Compound	Space group	Case	Theory	E_g (r²SCAN+G₀W₀+SOC) [eV]	Splitting between majority- and minority-spin CBMs in r²SCAN-based G0W0 with spin-orbit interaction [eV]	Spin-orbit-corrected offset of the lowest empty d level above E_C in single-shot GW starting from r2SCAN [eV]
NiWO4	P2/c	start: r²SCAN	spin-polarised G0W0@r2SCAN (with r2SCAN+U's spin-orbit coupling added)	3.44	0.00	0.00